DFT results

r2SCAN gives ordered Hf₀.₅Zr₀.₅FeRuSi (space group P-4m2) a density ρ of 9.66 g/cm³, an energy relative to competing phases of 224 meV per atom and a cohesive energy (E_coh) of 5.94 eV atom⁻¹.
r2SCAN gives Rb₂ZrTe₃O₁₂ (space group R-3m) a weighted surface energy γ̄ (Wulff shape) of 0.99 J m-2, a relative area of the most exposed facet family in the Wulff construction of 52 %, a flatness of the minimum-surface-energy crystal shape of 1, an equilibrium crystal shape (ECS) elongation of 1.28, a Wulff crystal sphericity of 0.92 and an E_f of a 5 nm nanoparticle of -1.641 eV atom⁻¹.
HSE06 predicts that K₆Na₃Al₃Sb₂As₄ (space group Ibam) has a calculated bandgap energy of 1.79 eV.
r2SCAN gives CaHf₁₂PbGe₄C₆ (space group P-6) a modulus of rigidity (G) of 88 GPa and an elastic modulus of 217 GPa.
r2SCAN predicts that a (211)-oriented Cu₁₇AlP₉ surface (space group I-4m2) has a γ_surf of 0.94 J m-2.
r2SCAN predicts that La₆RuGa₂ (space group P-62m) has a mean atomic volume of 29.1 Å^3/atom.
r2SCAN gives Hf5BN3 (space group P3m1) an energy relative to competing phases of 52 meV per atom and a total density of states (TDOS) at E_F of 0.24 per eV per atom.
In experiments on AgF (Fm-3m), the smallest direct gap is 4.63 eV (single crystal, direct transition at zone centre). HSE06 gives NaCl-type silver(I) fluoride a calculated direct band gap of 3.05 eV.